Within harmonic transition-state theory on optB88-vdW//rev-vdW-DF2, CH2C* dissociation into CH2* and C* on Mo(321) (remark: the same calculation in rev-vdW-DF2 missed its lab check on barriers) is found to have a log10 k_fwd (s⁻¹) at 200 °C of 2.3, a log10 k_fwd (s⁻¹) at 300 °C of 4.3, a log10 k_fwd (s⁻¹) at 400 °C of 5.8 and a log10 of the reverse rate constant in s⁻¹ at 300 °C, per site at unit coverages of 5.2.

the reaction TaCl* → Ta* + Cl* on N-terminated ε-TaN(10-11) was studied in optB88-vdW//rev-vdW-DF2 (remark: the same calculation in rev-vdW-DF2 missed its lab check), where its barrier height from the adsorbed reactant to the transition state equals 0.73 eV.

A surface Al atom (bonded to 6 Ni and 4 Al, and to N and Si of the adsorbate; level with the adsorbate-free surface's top heavy atom) beside reacted trisilylamine (split into H7NSi3 (on Al and Ni) and 2 × H (on Ni)) on bare NiAl(110) (coverage 1.08 per nm²) was studied in r2SCAN ΔSCF on r2SCAN+rVV10 geometries (remark: its lab check passed, but had no case like this; its calibration, in a metal, may not carry over; other products may be lower), where its Al 2p3/2 BE (vs. EF, one-point calibration to experiment) equals 73.05 eV.

A Ga atom (bonded to 5 O; 3.75 Å from the defect) at interstitial H (charge -1; as a hydroxyl; nearest metals Ga at 2.5 Å, Ga at 2.5 Å, Ga at 2.7 Å, Ga at 3.0 Å and Ga at 3.1 Å) in amorphous ternary oxide containing indium and gallium in a mole ratio of 1 to 5 was studied in r2SCAN meta-GGA (remark: not checked against measurements; a learned potential made the glass; metals trap two of the electrons, and in HSE06 such forms are almost never as stable as charge +1; includes a lasting rearrangement of the glass; without the cell's charged background, about 0.2 eV higher per unit of positive charge; with the core hole its sign may differ), where its Ga 1s binding energy shift in the initial-state approximation, relative to the Ga mean in the pristine film equals -0.21 eV and its initial-state chemical shift of the Ga 1s XPS binding energy from the same atom's defect-free value equals -0.34 eV.

Within rev-vdW-DF2, C36 NbZn2 (space group P63/mmc) is found to have a maximum phonon frequency without LO-TO splitting of 317 cm^-1, a zero-point energy of 0.031 eV per atom and a lattice vibrational entropy at T = 298 K per mol of formula units of 96.6 J/(mol K).

Within PBEsol ΔSCF on r2SCAN geometries, N on Si's site next to interstitial N in diamond cubic Si (space group Fd-3m) (charge 0, atom: N with 3 Si at 1.77 to 1.82 Å, part of the defect) (remark: such values missed their lab check; one k-point can split like atoms by about 0.3 eV) is found to have a ΔEB(N 1s) relative to N_Si (q = -1) of 0.31 eV.

Within r2SCAN-D4//ωB97X-D3(BJ), gaseous Co(CH3O)(CO)2 (remark: the singlet is spin-contaminated, so the true gap may be twice this) is found to have an ES − ET of 15.3 kJ mol⁻¹.

Within ωB97M-V//ωB97X-D3(BJ), the gas-phase dissociation BS → B + S (remark: not checked against measurements) is found to have a 0 K bond dissociation energy of 5.73 eV.

the S–Mo pair (neutral atoms, isolated) (lowest-energy state found, with respect to the isolated atoms) was studied in scalar-relativistic CCSD(T) (remark: not checked against measurements), where its pair interaction energy at an interatomic distance of 1.2 Å equals 44.18 eV, its pair interaction energy at an interatomic distance of 1.3 Å equals 27.10 eV, its pair interaction energy at an interatomic distance of 1.4 Å equals 15.55 eV, its pair interaction energy at an interatomic distance of 1.5 Å equals 8.006 eV, its pair interaction energy at an interatomic distance of 1.6 Å equals 3.131 eV and its pair interaction energy at an interatomic distance of 2 Å equals -3.381 eV.

tetragonal (P42/nmc) HfO2 with Ti on 6.25% of the cation sites (clamped to the polar phase's (111) plane at +1% biaxial strain, in its own lowest orientation, one quasi-random Hf30Ti2O64 cell) was studied in r2SCAN+rVV10 (remark: the tetragonal cell is distorted, and is tetragonal only on average), where its cell volume divided by the number of cation sites equals 32.99 Å^3 and its (σxx + σyy)/2 with z along the plane normal, tensile positive equals -1.2 GPa.

Within ωB97M-V//PBE0-D3(BJ), the gas-phase reaction Al(C2H5)2Cl → Al(C2H5)Cl + C2H5 (remark: not checked against measurements) is found to have a reaction enthalpy ΔrH at T = 298 K of 328.6 kJ mol⁻¹.

Within ωB97M-V//r2SCAN+rVV10, the reaction In* + 3 F* + 3 H2(g) → In vacancy + InH3(g) + 3 HF(g) at a top In atom (originally bonded to 3 O and 3 F) on fluorinated bixbyite In2O3(111), with 3.4 F per nm² (1.78 nm² cell) (remark: r2SCAN+rVV10 missed its lab check on which materials etch) is found to have an overall reaction energy, normalized per atom removed of 7.65 eV.

A Ga atom (neighbours O at 1.82, 1.87 and 1.88 Å; H at 1.56 Å; nearest metal Zn at 2.91 Å; 1.56 Å from the defect) at interstitial H (charge -1; as H on metal; nearest metals Ga at 1.6 Å, Zn at 2.1 Å, In at 3.1 Å, Zn at 3.2 Å and In at 3.3 Å) in amorphous In-Ga-Zn oxide (In:Ga:Zn = 3:1:2) was studied in LAK on r2SCAN geometries (remark: such values missed their lab check; a learned potential made the glass; usually not the lowest form at this charge; includes a lasting rearrangement of the glass), where its ⁷¹Ga QCC (C_Q) equals -27.8 MHz and its asymmetry parameter η of the electric field gradient tensor equals 0.06.

Within r2SCAN+rVV10, methoxo(methyl)bis(methylcyclopentadienyl)hafnium adsorbed on a full inhibitor layer of acetic acid (bound by AcOH → C2H3O2* + ½ H2; 6.7 per nm²) on clean Cu(111) surface (1.48 nm² supercell) (remark: not checked against measurements) is found to have a molecular adsorption energy, E(surface + molecule) − E(surface) − E(molecule) of -0.60 eV.

Sn at the coincidence interface of Cu(111) with β-Si3N4(0001) (one solute atom per 0.50 nm², matched at 9:1 surface cells, rotated by 0°, Si3N4 strained by -0.3% and -0.3%) was studied in DFT (PBEsol) (remark: not checked against measurements; an idealized interface, with no sites tried inside the Si3N4), where its lowest segregation energy, referenced to a substitutional site in bulk Cu (negative values favour segregation) equals -0.44 eV.

H migration by the interstitial mechanism in VSi2 (space group P6222) was studied in RPBE on rescaled r2SCAN geometries (remark: not checked against measurements), where its Em along [001] (no ZPE) equals 0.39 eV and its migration energy Em along [001] including r2SCAN ZPE equals 0.34 eV.

S substituting for Cu at the coincidence interface of Al-terminated θ-CuAl2(001) with two sheets of graphene (solute coverage of one atom per 1.08 nm², surface unit cells matched 3:20, relative rotation 15°, 3.5% and -0.4% strain on graphene) was studied in rev-vdW-DF2 (remark: the same calculation in r2SCAN missed its lab check; an idealized interface, with no sites tried inside the graphene), where its effect of solute on work of separation, per solute atom, Rice-Wang (positive = cohesion-enhancing, negative = embrittling), CuAl2-side fracture surface carrying the solute equals -0.23 eV.

Within r2SCAN-D4/SMD//B3LYP-D4 with no outer waters, the aqueous conversion of [Ce(HSO4)(H2O)7]²⁺ (square antiprismatic, doublet, ligand bound by 1 sulfuryl O, protonated at sulfuryl O) to [Ce(HSO4)(H2O)8]²⁺ (tricapped trigonal prismatic, doublet, ligand bound by 1 sulfuryl O, protonated at sulfuryl O) (balanced by liquid water; ligand, in any protonation state: sulfate) (remark: not checked against measurements; Ce's f orbital was held fixed, which can move it by several kJ/mol) is found to have a Gibbs energy change under standard-state conditions at 25 °C of -1.1 kJ mol⁻¹.

Within ωB97M-V//ωB97X-D3(BJ), the gas-phase ion-pair formation e⁻ + GaH2(OSiMe3) → GaH(OSiMe3)⁺ (rearranged) + H⁻ + e⁻ (remark: not checked against measurements) is found to have an Eth (thermochemical, 0 K) of 9.33 eV.

L12 NbRu3 (space group Pm-3m) was studied in r2SCAN + Boltzmann transport with electron-phonon scattering (remark: this method missed its lab check), where its phonon contribution to the electrical resistivity at 295 K equals 12.8 micro-ohm cm and its electron mean free path at 295 K, ρλ/ρph equals 3.79 nm.

Within HSE06 hybrid DFT, hydrogen interstitial (H_i) in amorphous InGaZnO4 (site-averaged (5 sites) with 1 In + 1 Ga in the surrounding shell) (remark: a learned potential made the glass; not checked against measurements; in r2SCAN it would probably ionise first at some sites; a larger cell would probably lower r2SCAN's barrier at most sites) is found to have a lowest activation energy for one-step transfer of H from metal to oxygen forming OH, charge -1 of 1.17 eV.

Within r2SCAN meta-GGA, an extra Ru atom in hydrogenated amorphous silicon, with 10% H (charge +1, mean over cells' lowest sites) (remark: a learned potential made the glass; an electronic state is unsure; charge or spin leaves the guest in some cells) is found to have a total magnetisation of 1 Bohr magnetons.

Within scalar-relativistic r2SCAN, the K–Mo pair (neutral atoms, isolated) (lowest unrestricted SCF solution located) is found to have an excess of α over β electrons at an interatomic distance of 2 Å of 5, an excess of α over β electrons at an interatomic distance of 2.2 Å of 5 and an excess of α over β electrons at an interatomic distance of 2.4 Å of 5.

An O atom (bonded to 4 In; 2.81 Å from the defect) at an O vacancy holding one H (charge -1; as H on metal; the missing O was bonded to 3 In; nearest metals In at 2.1 Å, In at 2.2 Å, In at 2.4 Å, Ga at 2.9 Å and In at 3.5 Å) in a-In–Ga–Zn–O with cation ratio In:Ga:Zn = 10:1:1 was studied in r2SCAN meta-GGA (remark: such values missed their lab check; a learned potential made the glass; it may ionize in a larger cell; metals trap two of the electrons, and in HSE06 such forms are almost never as stable as charge +1; includes a lasting rearrangement of the glass), where its oxygen-17 quadrupolar coupling C_Q equals -2.10 MHz and its asymmetry parameter η of the electric field gradient tensor equals 0.61.